Simulation summary

| formula | case | method | remark | result |
|---|---|---|---|---|
| rhombohedral HgIn(11-20)/cubic SrSe(100) stack | - | r2SCAN+rVV10 with HSE06 band edges | this method failed a lab check: a barrier's change between two metals on one substrate | electron barrier 0.93 eV; hole barrier 2.01 eV |
| carbon substituting for nitrogen at the Pd(001)/GaN(0001) interface | at a coverage of 1.42 × 10¹⁴ atoms cm⁻² | r2SCAN | the reference site may not be converged; a lone dopant may differ; an idealized interface; this method failed its lab check on Si and Ge | segregation energy (from the interior of GaN) -1.07 eV |
| tetragonal InGaAs2(100) [zincblende (110)]/cubic Ge(110) interface | - | HSE06 | not checked against measurements | valence offset (film less substrate) -0.44 eV; conduction offset (film less substrate) -0.56 eV |
| fcc Rh(111)/cubic ZrRh3(111) interface | - | r2SCAN+rVV10 | - | work of separation 5.20 J/m²; shortest distance across 2.68 Å; contact potential 0.61 eV |
| cubic CaF2(110)/α-Ta(110) interface | - | r2SCAN+rVV10 | this method missed its lab check | static permittivity of the film's bulk crystal along the normal 7.05; electronic permittivity of the film's bulk crystal along the normal 2.20 |
| IrGa/GaSb(110) | - | r2SCAN with HSE06 band edges | this method failed its lab check | electron barrier 0.22 eV; hole barrier 0.32 eV |
| amorphous Zr0.9Ta0.1O2.05/AlGaAs2 | - | r2SCAN | a learned potential made the glass; this method failed its lab check | insulator density 5.495 g/cm³; insulator's optical permittivity 4.392 |
| Ir3Tl–amorphous SiO2 interface | - | r2SCAN | a learned potential made the glass | effective work function 4.287 eV; work function of the parted electrode 4.153 eV; unrelaxed work of separation 0.254 J/m² |